Simulation summary

monoclinic HfO2 (P21/c), Sn on Hf's site next to Y on Hf's site, charge +1, spin 1, about C1 symmetry, nucleus: O with 3 Hf at 2.15 to 2.20 Å and 1 O at 2.25 Å, 4.55 Å from the atom with the most spin / PBEsol on HSE06 geometries / ¹⁷O Fermi contact term: -16.1 MHz / ¹⁷O anisotropic HFCC A$_{aniso}$ (A∥ = A$_{iso}$ + 2A_aniso): -36.4 MHz / ¹⁷O quadrupole coupling constant: -6.84 MHz / integrated spin magnetization in the atom's Voronoi volume: 0.468 electrons
P vacancy with added H near the interface of Al$_2$O$_3$ on In-terminated InP(001), 2.0 Å into the InP from interface 1, the upper cation-terminated (001) face of InP against Al2O3 / HSE06 hybrid DFT (remark: one site in one model; one charge is only metastable; includes a wider rearrangement of the stack; its depth differs with its charge; this method missed its lab check) / energy of the 0/-1 transition level relative to the valence-band edge of InP: 1.41 eV / energy of the -1/-2 transition level relative to the valence-band edge of InP: 1.68 eV
wurtzite Al$_{0.75}$Sc$_{0.25}$N doped with O (6.25% of anion sites), charge-compensated by cation vacancies (2.08% of cation sites), (0001) film at -2% biaxial strain, one quasi-random Al35Sc12N45O3 cell, uniform polarization reversal through the layered hexagonal structure / r2SCAN meta-GGA / spontaneous polarization P$_s$ (half the switched charge along c): 123.6 μC/cm2
4H-silicon carbide, pair made of substitutional oxygen on the carbon site and a silicon-on-carbon antisite, 4H polytype, charge +1, spin 1/2, on the hexagonal site of C and the quasi-cubic site of C, about Cs symmetry, nucleus: Si with 4 C at 1.85 to 1.88 Å, 2.93 Å from the atom with the most spin, mean of 2 alike / HSE06 hybrid DFT (remark: this charge is never the stable one) / integrated spin magnetization in the atom's Voronoi volume: 0.022 electrons / s-projected spin magnetization within the atom's PAW sphere: 0.004 electrons / p contribution to the site's PAW-sphere spin magnetisation: 0.004 electrons / d-orbital spin population in the atom's PAW sphere: 0.005 electrons
bare wurtzite ZnO(10-10), O atom (in C5HF6O2; bonded to C, and to Zn of the surface; one of 2 alike) of reacted hexafluoroacetylacetone (enol) (split into C5HF6O2 (on Zn) and H (on O)), coverage 0.75 per nm² / r2SCAN ΔSCF on r2SCAN+rVV10 geometries (remark: its lab check passed, but had no case like this; other products may be lower) / BE(O 1s) relative to E$_{vac}$ of the surface prior to adsorption (single-line experimental calibration): 537.30 eV / ΔBE(O 1s) vs. the substrate peak: 1.83 eV / O 1s CLS in the initial-state approximation, relative to the substrate peak: 0.97 eV / final-state (screening) contribution to the O 1s binding energy shift from the substrate line: 0.86 eV
amorphous In-Ga-Zn oxide (In:Ga:Zn = 4:1:1), O atom (bonded to 1 In, 1 Ga and 1 Zn; 3.24 Å from the defect) at an O vacancy holding one H (charge -1; as H on metal; the missing O was bonded to 3 In and 1 Zn; nearest metals In at 1.9 Å, Zn at 2.2 Å, In at 2.3 Å, In at 2.5 Å and Ga at 3.2 Å) / HSE06 on r2SCAN geometries (remark: such values missed their lab check; a learned potential made the glass; it may ionize in a larger cell; metals trap two of the electrons, and in HSE06 such forms are almost never as stable as charge +1) / ¹⁷O quadrupole coupling C_Q (eQV_zz/h): 5.27 MHz
H-terminated Ge(111) (one H per surface Ge atom), etch step (*Ge)GeBr3 + HCl(g) → *GeH + GeBr3Cl(g) (HCl breaking the last Ge-Ge back bond), 1.25 nm² cell / HSE06-D3(BJ)//r2SCAN+rVV10 with a ωB97M-V cluster correction (remark: r2SCAN+rVV10 missed its lab check on barriers; a barrierless path may exist) / activation energy from the adsorbed state: 2.67 eV / transition state energy E$_{TS}$ referenced to the free reactants: 2.42 eV / ΔE‡_rev (adsorbed products → TS): 2.29 eV / overall barrier height (greatest energy of any state above any preceding one, desorption steps included): 2.67 eV
HfZrO4 (Cmmm), Li on Hf's site, with the pure elements as reservoirs / r2SCAN with HSE06 band edges (remark: not checked against measurements) / midgap formation energy: 6.86 eV / most stable charge state with the Fermi level at midgap: -3 e